Calculated properties

Formula, Symmetry, System, Theory, Remark, Result
C5H8F4N2O, C2/c, "+1.5% biaxial strain in the (001) plane, other dimensions held", r2SCAN+D3(BJ), -, avg. NN distance r_NN 1.228 Å; distance from nitrogen to the closest atom in its first coordination shell 1.409 Å; maximum first-shell bond length around nitrogen 1.465 Å
TaV2C2, #166, "+1.6% biaxial strain in (11-20), no Poisson relaxation", DFT (r2SCAN), -, avg. NN distance r_NN 2.075 Å; distance from vanadium to the closest atom in its first coordination shell 2.036 Å; maximum first-shell bond length around vanadium 2.052 Å
BaIn4Sb2, C2/m, +2.25% shear strain between [001] and [010], DFT-PBEsol, -, avg. NN distance r_NN 2.977 Å; distance from barium to the closest atom in its first coordination shell 3.548 Å; maximum first-shell bond length around barium 4.217 Å
AgInSe2, #166, +3.6% [0001]/[11-20] shear strain, DFT (r2SCAN), -, avg. NN distance r_NN 2.746 Å; distance from indium to the closest atom in its first coordination shell 2.761 Å; maximum first-shell bond length around indium 2.833 Å
C4H4O2, #4, "+3% biaxial strain in (001), no Poisson relaxation", HSE06+D3, -, avg. NN distance r_NN 1.124 Å; distance from carbon to the closest atom in its first coordination shell 1.091 Å; maximum first-shell bond length around carbon 1.431 Å
KSbF6, #225, "+1.5% [001] uniaxial strain, lateral dimensions fixed", DFT-PBEsol, -, avg. NN distance r_NN 1.996 Å; distance from fluorine to the closest atom in its first coordination shell 1.907 Å; maximum first-shell bond length around fluorine 1.908 Å
Rh3NiGa2, #164, "-3% [1-100] uniaxial strain, lateral dimensions fixed", DFT (r2SCAN), -, avg. NN distance r_NN 2.492 Å; distance from rhodium to the closest atom in its first coordination shell 2.475 Å; maximum first-shell bond length around rhodium 2.999 Å
C7H5Br2NO2, #2, "+3% [001] uniaxial strain, lateral dimensions fixed", r2SCAN+D3(BJ), -, avg. NN distance r_NN 1.238 Å; distance from bromine to the closest atom in its first coordination shell 1.892 Å; maximum first-shell bond length around bromine 1.898 Å
RhCd3Cu4, #139, at the lattice parameters of RhAu3Cu4, DFT-PBEsol, -, avg. NN distance r_NN 2.608 Å; ⟨d⟩ from the Cd site to its 12 NNs 2.709 Å
Ba3Zn2Sn4, #12, "+2% biaxial strain in (001), no Poisson relaxation", DFT (r2SCAN), -, avg. NN distance r_NN 2.997 Å; distance from tin to the closest atom in its first coordination shell 2.674 Å; maximum first-shell bond length around tin 2.951 Å
CdFe3N4, #7, at the lattice parameters of MnFe3N4, DFT-PBEsol, -, avg. NN distance r_NN 1.781 Å; ⟨d⟩ from the Cd site to its 4 NNs 2.124 Å
SrNiMnGe2, #119, at the lattice parameters of SrPdMnGe2, DFT-PBEsol, -, avg. NN distance r_NN 2.613 Å; ⟨d⟩ from the Ni site to its 4 NNs 2.431 Å
Ru7Ga3, #12, at the lattice parameters of Fe7Ga3, DFT (r2SCAN), doubtful: two programs disagree under PBEsol, avg. NN distance r_NN 2.489 Å
SbVO4, #36, at the lattice parameters of SbNbO4, DFT (r2SCAN), -, avg. NN distance r_NN 1.820 Å; ⟨d⟩ from the V site to its 6 NNs 2.030 Å
Ta4Mo3, #12, "+1% biaxial strain in (001), no Poisson relaxation", DFT (r2SCAN), -, avg. NN distance r_NN 2.770 Å; distance from molybdenum to the closest atom in its first coordination shell 2.754 Å; maximum first-shell bond length around molybdenum 2.863 Å
Hf5Ga2C3, #166, "+1.6% biaxial strain in (10-10), no Poisson relaxation", DFT (r2SCAN), -, avg. NN distance r_NN 2.403 Å; distance from hafnium to the closest atom in its first coordination shell 2.228 Å; maximum first-shell bond length around hafnium 2.372 Å